Calculated properties

Crystal; Symmetry; Case; Theory; Energy of Mn²⁺'s emission from r2SCAN+U [eV]
BaZnCl4; Pnna; -; r2SCAN+U, scaled to measurement; 2.28
melilite-type Ca2ZnGe2O7; -; ion: Mn2+; r2SCAN+U, scaled to measurement; 2.43